A Ga atom (bonded to 4 O; 3.28 Å from the defect) at interstitial H (charge -1; as a hydroxyl; nearest metals Ga at 2.5 Å, Zn at 2.6 Å, Ga at 2.6 Å, In at 2.8 Å and Ga at 3.0 Å) in amorphous InGaZnO4 (cooled at 270 K/ps) was studied in r2SCAN (remark: not checked against measurements; a learned potential made the glass; metals trap two of the electrons, and in HSE06 such forms are almost never as stable as charge +1; includes a lasting rearrangement of the glass; without the cell's charged background, about 0.2 eV higher per unit of positive charge; with the core hole its sign may differ), where its Ga 1s binding energy shift in the initial-state approximation, relative to the Ga mean in the pristine film equals 0.09 eV and its initial-state contribution to the Ga 1s binding energy shift, referenced to the same atom with no defect present equals 0.06 eV.
Within ωB97M(2)//PBE0-D3(BJ), the gas-phase reaction Nb(NMe2)5 → Nb(NMe2)4 + NMe2 (remark: not checked against measurements) is found to have a bond dissociation enthalpy at 298 K of 232.8 kJ/mol.
loss of one H atom from adsorbed CH₃CH₂CH to the surface, forming CH₃CH₂C* and H*, on Si-terminated NiSi₂(111) was studied in rev-vdW-DF2 (remark: not checked against measurements), where its reaction energy with each species adsorbed separately equals 0.56 eV.
Within ωB97M(2)//PBE0-D3(BJ), the gas-phase reaction TiF3 → TiF2 + F is found to have a bond dissociation enthalpy at 298 K of 616.6 kJ/mol.
Within r²SCAN+rVV10, the reaction SiH4(g) → SiH3* + H* (dissociative adsorption; SiH3 goes to the As atom and H to the Ga atom) at two bonded surface atoms (bare Ga and bare As) on clean GaAs(111)A-2×2 (1.66 nm² cell) is found to have a ZPE correction to the activation barrier, relative to the adsorbed state of -0.02 eV, a ZPE correction to the transition state energy, referenced to the separated reactants of 0.01 eV, a ΔE_ZPE of adsorption, prior to reaction of 0.03 eV and a ZPE contribution to the overall reaction energy, from the separated reactants to the product of 0.04 eV.
Within rev-vdW-DF2, the band of the C-H stretch of CH2 bonded to C and N (the higher in wavenumber of 2 such; one mode per cell) at the reacting site after the step O-H* + O-Hf(NEtMe)3* → (O)2Hf(NEtMe)2* + HNEtMe (earlier: Hf(NEtMe)4 binds at O-H and loses NEtMe as HNEtMe) on a-SiO₂ surface at a coverage of 4.1 OH/nm² (in-plane cell area of 1.5 nm²) (remark: not checked against measurements; one small patch, and a learned potential made the glass; the product may have lower forms) is found to have an IIR per cell (E ⊥ surface) of 0.1 km/mol.
Within rev-vdW-DF2, SiH2F2 adsorbed on Si-terminated NbSi2(10-12) (remark: this method missed its lab check; some starts fell apart, so it may be short-lived) is found to have an energy of adsorption (negative = exothermic) of -0.85 eV and a formation energy referenced to gas-phase HF, SiH₄ and H₂ of -3.32 eV.
Within HSE06 on r²SCAN+rVV10 geometries, In-doped wurtzite Al₀.₈₃Sc₀.₁₇N with In on 4.17% of cation sites (relaxed lattice parameters and positions (zero stress), one Al₃₈Sc₈In₂N₄₈ SQS, no configurational averaging) (remark: this method missed its lab check) is found to have a computed bandgap (counting any defect levels) of 4.9 eV.
Within transition-state theory on CCSD(T)//PBE0-D3(BJ), the gas-phase reaction ScBr3 + H2O → ScBr2(OH) + HBr (remark: not checked against measurements; the saddle lies below the separated products; the reactants first form a complex; the barrier from the reactants' complex may be much higher) is found to have a decadic logarithm of the rate per molecule (s⁻¹) at T = 200 °C with 100 Pa of the co-reactant of 5.0, a decadic logarithm of the rate per molecule (s⁻¹) at T = 300 °C with 100 Pa of the co-reactant of 5.5 and a decadic logarithm of the rate per molecule (s⁻¹) at T = 400 °C with 100 Pa of the co-reactant of 5.8.
Within PBEsol ΔSCF on r²SCAN+rVV10 geometries, a C atom (in C5H7O2; bonded to H and 2 C) of reacted acetylacetone (enol) (split into C5H7O2 (on Zr) and H (on O)) on hydroxylated monoclinic ZrO₂(1̄11) surface (4.5 bridging OH/nm²) (θ = 0.75 nm⁻²) (remark: not checked against measurements; other products may be lower) is found to have a C 1s core-electron binding energy shift (ΔCEBE) from the C whose bonded neighbours are H and 2 C in gas-phase H(acac) of -1.18 eV.
atomic I adsorbed on Si-terminated TiSi(210) (axes b < c < a) was studied in detailed balance with unit sticking on RPBE//rev-vdW-DF2 (remark: the same calculation in rev-vdW-DF2 missed its lab check on binding energies), where its log10 of the thermal desorption rate constant k_des in s⁻¹ at 200 °C equals -8.0, its log10 of the thermal desorption rate constant k_des in s⁻¹ at 300 °C equals -4.2 and its log10 of the thermal desorption rate constant k_des in s⁻¹ at 400 °C equals -1.5.
Within rev-vdW-DF2//r²SCAN+rVV10, (1-ethyl-1,4-cyclohexadiene)(ethylbenzene)ruthenium adsorbed on a full inhibitor layer of butanethiol (bound by BuSH → C4H9S* + ½ H2; 5.6 per nm²), less one molecule per cell, on pristine (100) surface of TiN (A = 1.78 nm² per cell) (remark: not checked against measurements; the reference layer relaxed to a lower form) is found to have an energy of molecular adsorption, with negative values meaning bound of -0.57 eV.
planar-constrained hexagonal h-GaN with 50% of the cations replaced by Sc (pinned to the wurtzite polymorph's (0001) surface mesh, biaxial in-plane strain of +2%, cation disorder from a single Ga₂₄Sc₂₄N₄₈ SQS) was studied in HSE06 on r²SCAN+rVV10 geometries (remark: this method missed its lab check), where its computed bandgap (counting any defect levels) equals 2.5 eV.
Interstitial N in zinc-blende ZnSe (F-43m) (in the growth that favours it most, with chemical potentials relative to the elements of -1.03 eV for N) was studied in r²SCAN with HSE06 band edges (remark: a lower state may be missing; an unsure finite-size correction; not checked against measurements), where its formation energy in the -3 charge state with the Fermi level at the valence band maximum equals 12.26 eV.
a slab model of the orthorhombic Pca21 Hf₀.₅Zr₀.₅O₂ (111) surface (free-standing, 5 cation layers) (polarization along c, Hf and Zr on alternating planes, (1×2) surface cell of 91 Å² with 1 extra F⁻ on the positive side and 1 F on O sites on the negative side) was studied in r²SCAN+rVV10 (remark: not checked against measurements), where its cation interlayer relaxation Δd_1,2 vs. bulk (counted from the P+ surface) equals 0.2 %, its cation interlayer relaxation Δd_2,3 vs. bulk (counted from the P+ surface) equals 0.1 %, its cation interlayer relaxation Δd_3,4 vs. bulk (counted from the P+ surface) equals 0.2 % and its cation interlayer relaxation Δd_4,5 vs. bulk (counted from the P+ surface) equals -0.2 %.
Within ωB97M-V/SMD//B3LYP-D4 with no outer waters, aqueous [Fe(CH5N)(H2O)5]³⁺ (octahedral, sextet, ligand bound by 1 amine N; ligand, in any protonation state: methylamine) is found to have a Wiberg bond index (WBI) for Fe–N(amine) of 0.35, a lowest Fe–OH2 Wiberg bond index of 0.22 and a largest Fe–water Wiberg bond order of 0.26.
Within r²SCAN-D4//PBE0-D3(BJ), the gas-phase reaction Al(CH3CH(CH2)CH3)2(CH3O) → Al(CH3CH(CH2)CH3)(CH3O)(CH3) + CH3CHCH2 (remark: the same calculation in ωB97M-V missed its lab check) is found to have a molar enthalpy of reaction at 298 K of 76.5 kJ/mol.
Within PBEsol, a single Sb adatom at a close-packed step of Mo(110) (remark: the same calculation in r2SCAN+rVV10 missed its lab check on barriers) is found to have an upper-terrace surface diffusion activation energy, hop mechanism of 0.601 eV, a ledge diffusion barrier, hopping at the foot of the step of 0.489 eV, an Ea for step descent by hopping (initial state at the upper step edge) of 0.902 eV, an EES (hopping), descent saddle relative to terrace saddle of 0.547 eV, a downhill exchange barrier at the step, from the upper edge of 0.999 eV and a ΔEES for the exchange mechanism, ETS(descent) − ETS(terrace) of 0.644 eV.
Within optB88-vdW//rev-vdW-DF2, SiFCH₃ on the (110) surface of tungsten (remark: the same calculation in rev-vdW-DF2 missed its lab check) is found to have an energy of formation from CH₄(g), SiH₄(g), HF(g) and H₂(g) of -2.22 eV.
Pt adatom on a free-standing h-BN monolayer with a 21.8° 5-7 grain boundary with B-B bonds was studied in RPBE on r²SCAN+rVV10 geometries (remark: the same calculation in r2SCAN+rVV10 missed its lab check), where its binding energy at the most stable site, relative to the free atom (positive = bound) equals 3.15 eV, its relative energy of the permeation transition state (reference: isolated atom) equals 0.18 eV, its energy relative to an adatom on the pristine sheet at its deepest site equals -2.13 eV and its transition-state energy for passing through the sheet, relative to an adatom on the pristine sheet equals 1.20 eV.
Pca2₁ HfO₂ with 25% Zr on the cation sites (stress-free, one SQS (Hf₂₄Zr₈O₆₄), homogeneous switching, polar layers become spacers and spacers become polar) was studied in PBEsol (remark: not checked against measurements), where its energy offset of the reversed-polarization state from the starting state, without dopant migration equals 0.1 meV per formula unit and its Ps along c (ΔP/2) equals 54.5 μC/cm².
Within transition-state theory on optB88-vdW//r²SCAN+rVV10, the reaction O-H* + MoCl5 → O-MoCl4* + HCl at a full inhibitor layer of ethanol (bound by EtOH + OH* → C2H5O* + H2O; 4.7 per nm²), less one molecule per cell, on amorphous Ta₂O₅ with 4.7×10¹⁴ OH/cm² (1.27 nm² surface unit cell, gas-phase pressure of 10 Pa) (remark: not checked against measurements; a surface atom is drawn up, over an unknown barrier; from a constrained structure, not a true saddle; one patch of a glass that a learned potential made; the slab has a lower form; the top may be a constrained point on the way into the layer; with estimated vibrations) is found to have a log10 k_fwd (k_fwd in s⁻¹, adsorbed reactant) at 400 °C of 6.1.
Within ωB97X-D3(BJ), the gas-phase oxidative addition Ru(C2H5)Cp(CO) + SiH4 → RuH(C2H5)(SiH3)Cp(CO) (remark: the bond is only partly broken in the product) is found to have a r(Si···H) in the product (cleaved bond) of 1.93 Å, a Si–H Mayer bond order in the product (broken bond) of 0.26, an interatomic distance R(Ru-Si) of the newly created bond in the product of 2.37 Å, a Mayer bond order of the new Ru-Si bond in the product of 0.82, an interatomic distance R(Ru-H) of the newly created bond in the product of 1.60 Å and a Mayer bond order of the new Ru-H bond in the product of 0.63.
Within LAK on r²SCAN geometries, an O atom (neighbours In at 2.08 Å (which has 5 O), In at 2.10 Å (5 O), In at 2.13 Å (6 O); 2.52 Å from the defect) at an O vacancy holding one H (charge +1; as H on metal; the missing O was bonded to 3 In and 1 Zn; nearest metals In at 2.0 Å, In at 2.2 Å, Zn at 2.3 Å, In at 2.4 Å and Zn at 3.2 Å) in a-InGaZnO (In:Ga:Zn = 4:1:1) (remark: such values missed their lab check; a learned potential made the glass) is found to have a NQCC C_Q for ¹⁷O of 2.42 MHz and an asymmetry parameter η of the electric field gradient tensor of 0.65.
(0001) cleavage through a layer of interstitial H in Co (P6₃/mmc) (hydrogen sheet concentration 38.25/nm², equivalent to 2 in each primitive planar cell, neutral supercell, split at an interlayer distance of 1.98 Å) was studied in RPBE on rescaled PBEsol geometries (remark: not checked against measurements), where its W_sep(with H) − W_sep(pure) per H atom for rigid cleavage equals -0.21 eV, its peak tensile stress in unrelaxed cleavage, approximated by the stress at PBEsol's peak-stress opening equals 26.6 GPa and its relative shift of the maximum traction from the pure-crystal value, estimated at the opening of maximum traction in PBEsol equals -7.6 %.
Within transition-state theory on r²SCAN+rVV10 (no better than guessing on published processes), the initial uptake of Hf(NO3)4 with no inhibitor on clean TiN(100) vs. a-SiO₂ with 4.1 OH/nm² (precursor gas at 10 Pa) (remark: this method missed its lab check on sticking probabilities; first steps on ideal surfaces, not a film's selectivity; one patch of a glass that a learned potential made; the limits are for a further step that takes 1 s or no time; the slab has a lower form; this approach missed its lab check on selectivity; uptake on TiN(100) may be too high) is found to have a log₁₀ of uptake rate on TiN(100) over SiO₂ (lower limit, 150 °C) of 0.0 and an upper bound on log10(r_TiN(100)/r_SiO₂) at 150 °C of 1.8.
Within r²SCAN + T-matrix and Boltzmann transport, a B-on-N substitution in wurtzite AlN (1×10²⁰ cm⁻³ defects in the +4 charge state, B displaced on relaxation into an interstitial–vacancy-like pair, without phonon–carrier scattering) (remark: this method missed its lab check on dopants that give free carriers; the defect's scattering is probably a little low) is found to have an average rate of phonon scattering by defects at 2 THz of 1.7 ns⁻¹, an average rate of phonon scattering by defects at 3 THz of 10 ns⁻¹, an average rate of phonon scattering by defects at 4 THz of 89 ns⁻¹, an average rate of phonon scattering by defects at 6 THz of 270 ns⁻¹, an average rate of phonon scattering by defects at 8 THz of 260 ns⁻¹ and an average rate of phonon scattering by defects at 12 THz of 250 ns⁻¹.
The reaction Ir* + Hhfac(g) → Ir(hfac)* + 0.5 H2(g) at the added Ir atom (originally bonded to 3 Ir) on Ir(111) (one adatom) (surface area of 1.59 nm² per cell) was studied in r²SCAN+rVV10 (remark: not checked against measurements), where its ligand-uptake reaction energy equals -2.03 eV.
adsorbed OH on Si-terminated IrSi(011), with lattice axes ordered b < a < c (in-plane cell area 1.57 nm²) was studied in r²SCAN+rVV10//rev-vdW-DF2 (remark: not checked against measurements; the surface itself rearranges), where its integral formation energy per adsorbate at 10.2 nm⁻², H₂O(g)/H₂(g) references equals -0.84 eV.
An O atom (bonded to 2 In and 2 Zn at 1.93 to 2.19 Å) in a-InGaZnO (In:Ga:Zn = 1:1:4) (pristine structure from quench run 2) was studied in LAK on r²SCAN geometries (remark: such values missed their lab check; a learned potential made the glass), where its NQCC C_Q for ¹⁷O equals 2.97 MHz.
Within HSE06 on r²SCAN geometries, an O atom (bonded to 4 In; 3.94 Å from the defect) at interstitial H (charge -1; as H on metal; nearest metals In at 1.8 Å, In at 2.0 Å, In at 2.9 Å, In at 2.9 Å and In at 3.0 Å) in amorphous indium zinc oxide with an atomic In:Zn ratio of 1:1 (remark: such values missed their lab check; a learned potential made the glass; usually not the lowest form at this charge) is found to have a NQCC C_Q for ¹⁷O of -1.76 MHz.
Within ωB97M-V/C-PCM//B3LYP-D4 with no outer waters, the aqueous-phase ligand exchange [Ba(H₂O)₉]²⁺ + C₆H₄O₂²⁻ → [Ba(C₆H₄O₂)(H₂O)₈] + H₂O (ligand, in any protonation state: catecholate) (remark: the same calculation in ωB97M-V/SMD missed its lab check) is found to have a base-10 logarithm of the binding constant K at 25 °C of 20.3.